1. LuSiS (P4/nmm): optB86b-vdW N(E) within ~0.4 eV of EF 0.275 states/eV per atom
2. ZnRhRuZr (Pmmm): SevenNet-l3i5 (machine-learned potential) bulk modulus K 190 GPa
3. Zn4STe3 (R3m): optPBE-vdW volume 27.5 Å^3/atom
4. IrSrNaH6 (F-43m): SevenNet-l3i5 (machine-learned potential) ΔHf -0.52 eV per atom
5. MoPtCu (P-6m2): PET-OMAD-S (machine-learned potential) c44 61.49 GPa, Poisson's ratio νH in the Hill approximation 0.333, aggregate compressional wave velocity VP 5.103 km s⁻¹, polycrystalline transverse sound velocity 2.553 km s⁻¹, Debye temperature (elastic) 355.0 K
6. Cu8PtNi (P4/m), under biaxial strain of +1.6% in the (001) plane, other dimensions fixed: DFT-PBEsol (remark: doubtful) N(E) within ~0.2 eV of EF 0.462 states/eV per atom
7. CdMg3S2Te2 (Pm), -0.75% biaxial strain in the (001) plane: DFT-HSE06 calculated band gap 1.84 eV
8. AlInZn3S6 (R3): CAM-B3LYP calculated band gap 5.94 eV